First-principles data

V6AuSb in Pm-3 | DFT-r2SCAN | unscreened plasma energy of free electrons: 1.29 eV | lowest plasmon: 17.65 eV | sunlight absorbed by an opaque piece: 41 % | daylight through a 10 nm film: 15 % | mean interband ε2 from 800 to 2500 nm: 43
orthorhombic Ba3 Ce1 Se7 in Imm2, orthorhombic | r²SCAN+rVV10 | mean electron effective mass: 32.00 electron masses
orthorhombic Al3 La2 in Cmce, orthorhombic | DFT-r2SCAN | colour CIELAB (L*): 82 | colour CIELAB (a*): -3 | colour CIELAB (b*): 3 | colour CIELAB (C*): 4
FrLiI2 in P4/nmm | r²SCAN shifted to the HSE06 gap+SOC | onset of direct absorption at 1 per μm: 4.53 eV | calculated onset above band gap: 0.20 eV | onset of direct absorption at 10 per μm: 5.38 eV | direct absorption at 589 nm: 0.00 per μm | efficiency of an ideal solar cell 0.5 μm thick by direct absorption: 0.0 %
Rb2NaInBi2 in Ibam | r²SCAN+rVV10 | calculated band gap: 0.52 eV
orthorhombic Ga1 Mo1 Nb3 in Imma, orthorhombic | DFT-r2SCAN | formation energy: -0.18 eV per atom
monoclinic Br4 Ga1 In2 K1 in P2/m, monoclinic | r²SCAN+rVV10 shifted to the HSE06 gap | refractive index at long wavelengths: 2.22 | electronic permittivity: 4.91 | refractive index at 589 nm: 2.45 | birefringence at long wavelengths: 0.018 | birefringence at 589 nm: 0.057 | onset of direct absorption at 1 per μm: 2.21 eV
tetragonal La2 Pd9 Ti1 in P4/mmm, tetragonal | DFT-r2SCAN | mean Bader basin volume (La): 17.9 Å³ | mean Bader basin volume (Ti): 9.9 Å³ | mean Bader basin volume (Pd): 17.9 Å³